Computed values

| crystal | symmetry | case | method | remark | result |
|---|---|---|---|---|---|
| near-interface V_O, amorphous HfO2 on 1L WSe2 | - | 4-coordinated site (all Hf) in amorphous HfO2, 5.2 Å away from interface 1 | r2SCAN+rVV10 | one site in one model; shallow levels aren't counted; a nearby site is lower; a lower state of another sort isn't counted; a lower structure may be missing | stable charge with the Fermi level at the VBM of monolayer WSe2 2 e; stable charge with the Fermi level at the CBM of monolayer WSe2 0.00 e |
| amorphous In-Ga-Zn oxide (In:Ga:Zn = 3:2:1) | - | Ga atom (bonded to 5 O; 3.06 Å from the defect) at interstitial H (charge -1; as H on metal; nearest metals In at 1.8 Å, Ga at 2.5 Å, Zn at 2.7 Å, In at 3.0 Å and Ga at 3.1 Å) | r²SCAN | such values missed their lab check; a learned potential made the glass; usually not the lowest form at this charge | quadrupole coupling C_Q of ⁷¹Ga 26.1 MHz; field-gradient asymmetry η 0.71 |
| Zn2SnO4 | P4122 | Gd on Sn's site | DD-RSH-CAM | this method missed its lab check | lowest stable charge -1 e |
| decomposition of surface-bound COH to surface-bound CO and hydrogen adatom on Pt(111) | - | - | harmonic transition-state theory on rev-vdW-DF2 | this method missed its lab check on barriers | log10 of the forward rate constant in s⁻¹ (200 °C) 4.2; log10 of the forward rate constant in s⁻¹ (300 °C) 5.7; log10 of the forward rate constant in s⁻¹ (400 °C) 6.8; log10 of the backward rate constant in s⁻¹ (300 °C, per site at unit coverages) 0.1 |